crystal & space group & case & functional & remark & result \\
\hline
N3 Nb4 & #139 & Ag dopant on a N site, most stable of the symmetry-inequivalent sites & PBEsol on r²SCAN geometries & not checked against measurements & defect formation energy of dissolved Ag, chemical potentials set by bulk Ag and N$_{2}$ 8.70 eV \\
beta-gallium oxide & - & N dopant on an O site complexed with an O-site vacancy, first O site 3-coordinate by Ga, mean 1.91 Å, second O site 4-coordinate by Ga, mean 2.01 Å, spin-only moments 0 μB (charge +1) and 1 μB (charge 0), charge +1 in a higher-lying local minimum & DFT-HSE06 & one charge is never the lowest (negative U); one vibration describes it poorly; the host also self-traps holes; such barriers missed their lab check, and real ones can be far lower & ΔE$_{b}$ for hole capture, q = 0 (classical, from potential energy curves along the configuration coordinate) 0.87 eV \\
diamond cubic Si & Fd-3m & Bi on Si's site next to C on Si's site, charge 0, spin 1/2, about C3v symmetry, nucleus: Si with 4 Si at 2.35 to 2.36 Å, 8.14 Å from the atom with the most spin, mean of 3 alike & DFT-HSE06 & the isotropic part lacks core polarization & smallest-magnitude principal value of the ²⁹Si hyperfine tensor -17.2 MHz; intermediate-magnitude principal value of the ²⁹Si hyperfine tensor -18.0 MHz; largest-magnitude principal component of A(²⁹Si) -21.3 MHz \\
gas-phase insertion Ru(CH3)Cp(CO)2 + SiF2 → Ru(SiF2CH3)Cp(CO)2 & - & - & ωB97M-V//ωB97X-D3(BJ) & this method missed its lab check on activation energies; one step's saddle wasn't found in DFT & relative enthalpy ΔH of the singlet TS in step 1 of 2 at 298 K (separated reactants as zero) 84.8 kJ/mol \\
wurtzite aluminum nitride & - & Ru dopant on an Al site, defect conc. 1E20/cm3, q = -2, 3 unpaired e⁻, excl. free-carrier scattering & HSE06 (partly with r²SCAN force constants) + T-matrix and Boltzmann transport & the same calculation in r2SCAN missed its lab check on dopants that give free carriers; leaves out scattering by the defect's spin or reorientation & average defect scattering rate of 2 THz phonons from mass contrast alone 1.2 ns⁻¹; average defect scattering rate of 3 THz phonons from mass contrast alone 9.2 ns⁻¹; average defect scattering rate of 4 THz phonons from mass contrast alone 67 ns⁻¹; average defect scattering rate of 6 THz phonons from mass contrast alone 180 ns⁻¹; average defect scattering rate of 8 THz phonons from mass contrast alone 60 ns⁻¹; average defect scattering rate of 12 THz phonons from mass contrast alone 65 ns⁻¹ \\
Ge(100)-(2×1) with the dangling bond of each dimer atom saturated by H & - & gain peak (mostly the umbrella of CH3 bonded to N) in the infrared difference spectrum (after less before, reacting groups only, field normal to the surface, 20 cm-1 line width) of the step Ge-H* + SiMe3(NMe2) → Ge-NMe2* + SiHMe3, simulation cell of 1.3 nm² & r²SCAN+rVV10 & the product may have lower forms & wave number (harmonic) 1447 cm⁻¹ \\
near-interface O dangling bond back-bonded to two Hf for amorphous HfO$_{2}$ on monolayer WS$_{2}$ & - & 1.5 Å into the amorphous HfO2 from interface 2, total charge 0, reaction: O-H → bare O + H on a nearby anion & r²SCAN+rVV10 + transition-state theory with a kT/h prefactor & one path at one site in one model; not checked against measurements & log10 of the ZPE-corrected forward rate constant in s⁻¹ at 125 °C 8.6; log10 of the ZPE-corrected forward rate constant in s⁻¹ at 400 °C 10.6 \\
4H-silicon carbide & - & As dopant on a Si site complexed with a Mg dopant on a Si site, 4H polytype, charge +1, spin 1, on the hexagonal site of Si and the quasi-cubic site of Si, about Cs symmetry, nucleus: As with 4 C at 1.87 to 1.94 Å, part of the defect, 5.0 Å from the atom with the most spin & DD-PBE0 on HSE06 geometries & the isotropic part lacks core polarization & Fermi contact hyperfine constant of ⁷⁵As 0.34 MHz; ⁷⁵As dipolar hyperfine coupling A$_{dip}$ (A∥ = A$_{iso}$ + 2A_dip) 0.63 MHz \\
monoclinic hafnium oxide & #14 & Mg dopant on a Hf site complexed with a Cu interstitial defect, charge 0, spin 1/2, about C1 symmetry, nucleus: Hf with 7 O at 2.07 to 2.22 Å and 1 Cu at 2.65 Å, 2.65 Å from the atom with the most spin & DD-PBE0 on HSE06 geometries & hardly checked against measurements for such a metal; the isotropic part lacks core polarization & A$_{iso}$(¹⁷⁷Hf) -4.40 MHz; ¹⁷⁷Hf anisotropic hyperfine parameter b (A∥ = a + 2b) -0.23 MHz \\
In-Ga-O in the amorphous phase (In:Ga at. ratio 1:2) & - & O atom (bonded to 1 In and 2 Ga; 2.62 Å from the defect) at an O vacancy (charge 0; the missing O was bonded to 3 Ga; nearest metals Ga at 1.6 Å, Ga at 2.0 Å, Ga at 2.1 Å, In at 3.3 Å and Ga at 3.4 Å) & HSE06 on r²SCAN geometries & such values missed their lab check; a learned potential made the glass; includes a lasting rearrangement of the glass & C_Q(¹⁷O) 3.68 MHz \\
OsAl & Pm-3m & K on Al's site & PBEsol on r²SCAN geometries & not checked against measurements & dissolution energy of K with elemental bulk K and Al as reference states 8.25 eV \\
conversion of Mo(NH$_{2}$)Br$_{3}$* and H* to Mo(NH$_{2}$)Br$_{2}$* and HBr* on the mixed Mo–N termination of β-Mo$_{2}$N(001) & - & - & r²SCAN+rVV10//rev-vdW-DF2 & this method puts whole depositions too far uphill; may include the slab's own magnetism & reaction energy with each species adsorbed separately 2.57 eV \\
rearrangement of adsorbed Ta(CH$_{3}$O)(NH$_{2}$) to adsorbed Ta(CH$_{3}$OH)(NH) on the N-terminated (10-11) surface of ε-TaN & - & - & r²SCAN+rVV10//rev-vdW-DF2 & the same calculation in rev-vdW-DF2 missed its lab check & energy barrier for the surface reaction from the adsorbed initial state 1.76 eV \\
polar orthorhombic (Pca21) HfO2 with Ca on 3.12% of the cation sites and Ta on 6.25% of the cation sites & - & stress-free, one quasi-random Hf29Ta2CaO64 cell, uniform polarization reversal with the polar and spacer layers swapping roles & DFT-r2SCAN & the same calculation in r2SCAN+rVV10 missed its lab check; another path to the same state is lower; real films switch at far lower fields & forward intrinsic coercive field (maximum-slope estimate from the switching path) 14.7 MV/cm; intrinsic E$_{c}$ from the steepest slope of the path (backward) 19.1 MV/cm \\
amorphous In-Zn oxide (In:Zn = 2:1) & - & O atom (neighbours Zn at 2.05 Å (which has 4 O), In at 2.05 Å (5 O), Zn at 2.07 Å (4 O), In at 2.28 Å (5 O); 2.5 Å from the defect) at an O vacancy (charge +2; the missing O was bonded to 1 In and 3 Zn; nearest metals Zn at 2.0 Å, Zn at 2.0 Å, Zn at 2.3 Å, In at 2.7 Å and In at 3.3 Å), 1 eV broadening, energy scale calibrated to ZnO's measured peak & r²SCAN with a full core hole & not checked against measurements; a learned potential made the glass & peak absorption cross section at the oxygen K edge (1st peak out of 3) 0.83 Mb; O K-edge XANES peak height (absolute cross section, 2nd of 3 peaks) 0.84 Mb; O K-edge XAS peak height (absolute cross section, 3rd of 3 peaks) 0.45 Mb \\
amorphous In-Ga oxide (In:Ga = 2:1) & - & O atom (bonded to 3 In and 1 Ga at 2.07 to 2.26 Å), defect-free, quenched sample 5 & HSE06 on r²SCAN geometries & such values missed their lab check; a learned potential made the glass & C_Q(¹⁷O) 2.90 MHz \\
F at an interstitial site in amorphous Ga-Zn oxide (Ga:Zn = 1:1 at. ratio) & - & site where it relaxes to a fluoride ion in the -1 charge state, d(F–Zn) = 2.07, 2.11, 2.27 Å, E$_{F}$ = E$_{C}$, μ_F = ½E(F$_{2}$) & DD-PBE0 & a learned potential made the glass; not checked against measurements; one site in one model & ΔE$_{f}$ (charge -1) -4.13 eV \\
amorphous Ga-Zn oxide (Ga:Zn = 2:1) & - & O atom (bonded to 3 Ga; 2.79 Å from the defect) at interstitial H (charge -1; as H on metal; nearest metals Ga at 1.5 Å, Zn at 2.2 Å, Ga at 2.7 Å, Ga at 3.2 Å and Zn at 3.7 Å) & DFT-r2SCAN & not checked against measurements; a learned potential made the glass; usually not the lowest form at this charge; without the cell's charged background, about 0.2 eV higher per unit of positive charge; with the core hole its sign may differ & O 1s binding energy shift in the initial-state approximation, relative to the O mean in the pristine film 0.05 eV; initial-state O 1s core-level binding energy shift relative to the same atom in the defect-free structure -0.29 eV \\
In-Zn-O in the amorphous phase (In:Zn at. ratio 1:3) & - & nearest metal to an H on metal at interstitial H (charge -1) & HSE06 ΔSCF on r²SCAN geometries & not checked against measurements; a learned potential made the glass; some sites may ionize in a larger cell; some sites aren't minima in HSE06; some sites include a lasting rearrangement of the glass; most sites probably have a lower form & dispersion (1 s.d.) of zinc 2p core-level shifts among the 26 such sites occupied by zinc 0.26 eV \\
the reaction Co(CH2CHCH2)(CO)3* → Co(CH2CHCH2)(CO)2* + CO* on Co/Si-terminated CoSi(100) precovered with 5.1 CH3 per nm² & - & 1.56 nm² cell & RPBE//rev-vdW-DF2 & the clean surface's value is doubtful & ΔΔE_TS (covered − clean, each vs. gas phase) 1.48 eV \\
CH$_{2}$CH adsorbed on the Al/Rh-terminated (110) surface of RhAl precovered with Al at 15.8 nm⁻² & - & A = 1.01 nm² & rev-vdW-DF2 & the surface itself rearranges & sum of net atomic Bader charges over the adsorbate -1.99 e; change in surface work function after adsorption 0.02 eV; highest harmonic vibrational frequency of the adsorbate 2943 cm⁻¹ \\
gaseous W(CO)5(NMe3)⁺ & - & doublet, cation of: pentacarbonyl(trimethylamine)tungsten & ωB97X-D3(BJ) & - & charge on the W atom from Hirshfeld population analysis (HPA) 0.17 e; lowest Hirshfeld charge on any carbonyl ligand 0.08 e; highest sum of the C and O Hirshfeld charges within one carbonyl ligand 0.10 e; Hirshfeld fragment charge of NMe3 0.38 e; Hirshfeld spin population on the W atom 0.63; minimum Hirshfeld spin population on a single CO ligand 0.06 \\
the reaction HCHO* → CH2* + O* on Mo(110) precovered with 10.7 F per nm² & - & 1.12 nm² cell & rev-vdW-DF2 & this method missed its lab check on clean surfaces' barriers; the layer has a lower arrangement that the search missed; the layer rearranges into a higher form than its reference, and a lower one may exist & ΔΔE_TS (covered − clean, each vs. gas phase) 0.38 eV \\
ordered Ga$_{0.5}$Al$_{0.5}$Sb & #115 & Hf dopant on an Al site, atomically ordered alloy & DFT-HSE06 & this method missed its lab check & maximum stable charge state 1 e; lowest stable defect charge state 0.00 e \\